Calculated properties

With PBE+D3(BJ), we obtain for a free-standing 2D crystal of monoclinic HfVS4 (hafnium vanadium sulfide) in P2/m, #10 (2-layer slab) an average nearest-neighbor distance of 2.414 angstrom, a thickness t measured between outermost atomic centres of 8.614 angstrom and a mean interlayer spacing ⟨d⟩ of 5.622 angstrom.
With DFT-PBEsol, we obtain for a (110)-oriented surface of tetragonal Nb2CN in P4/mmm, #123 (film thickness 4.4 Å) an average nearest-neighbor distance of 2.162 angstrom, a vertical distance between the film's topmost and bottommost nuclei of 2.430 angstrom and a minimum distance between any two atoms of 2.118 angstrom.
Calculations on a (0001)-oriented surface of hexagonal In (indium) in P6_3/mmc, #194 (film thickness 5.5 Å) with DFT-PBE yield an average nearest-neighbor distance of 3.383 angstrom, a vertical distance between the film's topmost and bottommost nuclei of 2.815 angstrom and a minimum distance between any two atoms of 3.383 angstrom.
With DFT-r2SCAN, we obtain for the (100) surface of SrCu2Sb2 in P4/nmm (4.5 Å film) an average nearest-neighbor distance of 2.674 angstrom, a vertical distance between the film's topmost and bottommost nuclei of 2.955 angstrom and a minimum distance between any two atoms of 2.550 angstrom.
With DFT-PBEsol, we obtain for a (11-20)-oriented surface of trigonal B3N2P in P3m1, #156 (film thickness 8.3 Å) an average nearest-neighbor distance of 1.590 angstrom, a vertical distance between the film's topmost and bottommost nuclei of 8.239 angstrom and a minimum distance between any two atoms of 1.460 angstrom.
With DFT-PBE, we obtain for the (11-20) surface of ZrNbC2 in R-3m (4.9 Å film) an average nearest-neighbor distance of 2.196 angstrom, a vertical distance between the film's topmost and bottommost nuclei of 3.189 angstrom and a minimum distance between any two atoms of 2.161 angstrom.
Calculations on a (100)-oriented surface of tetragonal SrAg2As2 (strontium silver arsenide) in P4/nmm, #129 (film thickness 4.4 Å) with DFT-PBEsol yield an average nearest-neighbor distance of 2.664 angstrom, a vertical distance between the film's topmost and bottommost nuclei of 2.917 angstrom and a minimum distance between any two atoms of 2.521 angstrom.
Calculations on the (11-20) surface of ilmenite-type LiTaO3 in R-3 (7.9 Å film) with DFT-PBE yield an average nearest-neighbor distance of 1.917 angstrom, a vertical distance between the film's topmost and bottommost nuclei of 8.537 angstrom and a minimum distance between any two atoms of 1.807 angstrom.
Calculations on a (100)-oriented surface of monoclinic Re2SiGe in P2_1, #4 (film thickness 4.9 Å) with DFT-PBE yield an average nearest-neighbor distance of 2.470 angstrom, a vertical distance between the film's topmost and bottommost nuclei of 3.682 angstrom and a minimum distance between any two atoms of 2.388 angstrom.
Calculations on a (010)-oriented surface of orthorhombic CoNiB2 (cobalt nickel boride) in Pmc2_1, #26 (film thickness 7.8 Å) with DFT-PBE yield an average nearest-neighbor distance of 1.905 angstrom, a vertical distance between the film's topmost and bottommost nuclei of 6.574 angstrom and a minimum distance between any two atoms of 1.665 angstrom.
With DFT-PBEsol, we obtain for a (100) film of TaWO4 (about 10 Å thick ({110} on the underlying tetragonal axes), with S for the outermost O) an average nearest-neighbor distance of 2.043 angstrom, a thickness t measured between outermost atomic centres of 11.23 angstrom and a separation between a replacement atom and the closest atom in the rest of the thin film of 2.442 angstrom.
Calculations on a (001)-oriented surface of cubic Co (cobalt) in Fm-3m, #225 (film thickness 8.8 Å) with DFT-PBE yield an average nearest-neighbor distance of 2.452 angstrom, a vertical distance between the film's topmost and bottommost nuclei of 6.939 angstrom and a minimum distance between any two atoms of 2.443 angstrom.
Calculations on the (100) surface of B19 TiPt in Pmma (11.6 Å film) with DFT-PBE yield an average nearest-neighbor distance of 2.699 angstrom, a vertical distance between the film's topmost and bottommost nuclei of 9.273 angstrom and a minimum distance between any two atoms of 2.652 angstrom.
With DFT-PBE, we obtain for a (010)-oriented surface of orthorhombic Hf3WO8 (hafnium tungsten oxide) in Cmmm, #65 (film thickness 3.5 Å) an average nearest-neighbor distance of 2.003 angstrom, a vertical distance between the film's topmost and bottommost nuclei of 2.493 angstrom and a minimum distance between any two atoms of 1.908 angstrom.
Calculations on a free-standing 2D crystal of tetragonal Fe2SSe in P4mm, #99 (3-layer slab) with rev-vdW-DF2 (remark: doubtful) yield an average nearest-neighbor distance of 2.194 angstrom, a thickness t measured between outermost atomic centres of 13.05 angstrom and a mean interlayer spacing ⟨d⟩ of 5.220 angstrom.
With DFT-PBEsol, we obtain for a (010)-oriented surface of monoclinic BiSbSe3 in Cc, #9 (film thickness 14.9 Å) an average nearest-neighbor distance of 2.685 angstrom, a vertical distance between the film's topmost and bottommost nuclei of 13.18 angstrom and a minimum distance between any two atoms of 2.589 angstrom.
With DFT-PBEsol, we obtain for a (001)-oriented surface of orthorhombic Hf3Co2Ge3 (hafnium cobalt germanide) in Cmcm, #63 (film thickness 6.6 Å) an average nearest-neighbor distance of 2.496 angstrom, a vertical distance between the film's topmost and bottommost nuclei of 5.465 angstrom and a minimum distance between any two atoms of 2.317 angstrom.
Calculations on a (11-20)-oriented surface of rhombohedral K2ClI in R-3m, #166 (film thickness 4.5 Å) with DFT (LDA) yield an average nearest-neighbor distance of 2.999 angstrom, a vertical distance between the film's topmost and bottommost nuclei of 2.860 angstrom and a minimum distance between any two atoms of 2.897 angstrom.
Calculations on the (110) surface of CsCl-type CsI in Pm-3m (19.1 Å film) with DFT-PBEsol yield an average nearest-neighbor distance of 3.877 angstrom, a vertical distance between the film's topmost and bottommost nuclei of 15.93 angstrom and a minimum distance between any two atoms of 3.843 angstrom.
Calculations on a (11-20)-oriented surface of rhombohedral AuAg6 intermetallic in R-3, #148 (film thickness 7.6 Å) with DFT-PBEsol yield an average nearest-neighbor distance of 2.767 angstrom, a vertical distance between the film's topmost and bottommost nuclei of 6.700 angstrom and a minimum distance between any two atoms of 2.718 angstrom.
Calculations on a (100)-oriented surface of orthorhombic SnSi2CGe2 in Imm2, #44 (film thickness 5.4 Å) with DFT-PBEsol yield an average nearest-neighbor distance of 2.169 angstrom, a vertical distance between the film's topmost and bottommost nuclei of 4.813 angstrom and a minimum distance between any two atoms of 1.416 angstrom.
Calculations on a (101)-oriented surface of tetragonal KFe2As2 (potassium iron arsenide) in I4/mmm, #139 (film thickness 3.6 Å) with DFT-PBE yield an average nearest-neighbor distance of 2.541 angstrom, a vertical distance between the film's topmost and bottommost nuclei of 2.644 angstrom and a minimum distance between any two atoms of 2.330 angstrom.
Calculations on the (110) surface of Pd in Fm-3m (12.5 Å film) with DFT-PBE yield an average nearest-neighbor distance of 2.738 angstrom, a vertical distance between the film's topmost and bottommost nuclei of 10.99 angstrom and a minimum distance between any two atoms of 2.712 angstrom.
With DFT (LDA), we obtain for a (100)-oriented surface of monoclinic Zr4PtZn intermetallic in C2/m, #12 (film thickness 21.4 Å) an average nearest-neighbor distance of 2.803 angstrom, a vertical distance between the film's topmost and bottommost nuclei of 19.46 angstrom and a minimum distance between any two atoms of 2.703 angstrom.